Calculated properties

Au1 K1 Na2 Se2 (space group #58) | DFT-r2SCAN (remark: doubtful) | hole effective mass (harmonic mean over directions) 1.314 m₀
Ba1 Nb1 O6 Ta1 (space group #8), -0.75% [001] uniaxial strain | DFT-HSE06 | computed bandgap energy 5.15 eV
RbN3 (space group P4/mmm), on the lattice of KN3 | DFT-HSE06 | computed direct gap Eg,dir 5.122 eV
As2 Ba1 Na4 (space group #166) | MVS | hole effective mass (harmonic mean over directions) 0.781 m₀
vanadium aluminum carbide (V2AlC) (space group #160) | RPA@r²SCAN | energy relative to the P63/mmc phase 17.86 meV per atom
Be3 Hg1 Se4 (space group #215) | DFT-PBEsol (remark: without LO-TO splitting) | highest-frequency Γ mode without LO–TO splitting 516 1/cm
Cu2 Mg3 Ni1 Y6 (space group #65), +0.5% isotropic strain within the (010) plane | DFT-PBEsol | density of states within about 0.4 eV of the Fermi energy 0.848 states/eV per atom | strain-induced change in total energy 0.249 meV per atom | average of the two in-plane principal stresses (tension taken as positive) 0.396 GPa
Ge2 O6 Zr1 (space group #162), [11-20]–[0001] shear strain: +2.25% | DFT-PBEsol | computed bandgap energy 3.46 eV